First-principles data

Crystal & Case & Functional & Remark & Result \\
\hline
low-k organosilicate glass (SiCOH) with a 1:3 CH3:Si ratio (Si₃₀C₁₀O₅₅H₃₀ supercell) & reaction Si-CH3 + HBr → Si-Br + CH4 of one molecule with one Si-CH3 bond, min. found across such bonds & r2SCAN+rVV10 & this method missed its lab check on reaction energies; the glass is a bond-switching model & final-state energy relative to the free reactant molecule and pristine glass (by-product in the gas phase, negative if exoergic) -1.01 eV \\
Mg at the [11̄0] Σ19 (331) symmetric tilt GB in fcc Cu & segregant areal density 0.9 nm^-2 & DFT (PBEsol) & the same calculation in r2SCAN missed its lab check & segregation energy at the most favorable segregation site, referenced to the lowest-energy bulk Cu site (negative means segregation is favorable) -0.37 eV \\
amorphous Si3N4 with 4.3 NH2 and 4.3 NH per nm² & etch step (*N)3Si(NH2) + HF(g) → (*N)2SiF(NH2) + *NH (HF breaking the Si-N back bond, with a neighbouring group of the surface as the proton's relay), at the Si that starts bonded to N at 1.72, N at 1.75, N at 1.77 and N at 1.77 Å, whose 1.77 Å bond breaks, 1.16 nm² cell & rev-vdW-DF2//r2SCAN+rVV10 & not checked against measurements; its edge-sharing tetrahedra may be unusually reactive; one patch of a glass that a learned potential made; one site of one small amorphous model; the surface is metastable, as it has a lower form & ΔE (separated reactants → product) -1.05 eV \\
a shorted capacitor of polar (Pca21) Hf0.5Zr0.5O2 (001) between RuAl(110) electrodes & 8 cation planes thick, ordered alloy, CsCl-type RuAl strained to fit the film, abrupt single-domain model, polarization counted from cubic fluorite, with 1/2 O added and 1/2 H added for each outermost cation at its top interface, polarized away from the top interface & RPBE on r2SCAN+rVV10 geometries & the same calculation in HSE06 missed its lab check & electron injection barrier at the electrode from which the polarization points away 1.44 eV; electron barrier height for polarization directed toward the interface 1.54 eV; hole Schottky barrier height with polarization pointing away from the interface 2.72 eV; hole barrier height for polarization directed toward the interface 2.62 eV \\
clean Cr₂O₃(011̄2) & reaction Cr* + 3 HCOOH(g) → Cr vacancy holding 3 H + Cr(HCOO)3(g) at a top Cr atom (originally bonded to 5 O), simulation cell with a 1.32 nm² cross-section parallel to the surface & ωB97M-V//r2SCAN+rVV10 & r2SCAN+rVV10 missed its lab check on which materials etch; the last uptake includes an O atom's return to its site & ΔE_rxn per atom removed (overall reaction) -1.10 eV \\
SiO₂ on (001)-oriented Si & Si dangling bond (backed by three Si, a centre of the Pb family) near the interface, 0.9 Å into the Si from interface 1, total charge 0, reaction: Si-F + H2O → Si-OH + HF & r2SCAN+rVV10 & one path at one site in one model; the reactants have a lower arrangement; not checked against measurements & energy of the initial state with respect to a lone neutral passivated site and a free H₂O molecule -0.02 eV \\
amorphous In-Zn-O with In:Zn = 1:2 & O atom (bonded to 2 In and 2 Zn; 2.92 Å from the defect) (the higher in coupling of 2 such) at an O vacancy (charge +2; the missing O was bonded to 2 In and 2 Zn; nearest metals Zn at 2.3 Å, Zn at 2.3 Å, In at 2.7 Å, In at 3.0 Å and Zn at 3.0 Å) & r2SCAN meta-GGA & such values missed their lab check; a learned potential made the glass; the sign means little, as η is near 1 & ¹⁷O quadrupolar coupling constant C_Q -1.15 MHz; electric field gradient asymmetry parameter 0.90 \\
bare InAs(110) & band of the antisymmetric C-H stretch of CH3 bonded to N (2 modes per cell) at the reacting site after the step SiMe3(NMe2) → SiMe3* + NMe2*, cell covering 1.6 square nanometres & rev-vdW-DF2 & not checked against measurements; the product may have lower forms & infrared band strength per cell for out-of-plane polarisation 4.6 km/mol \\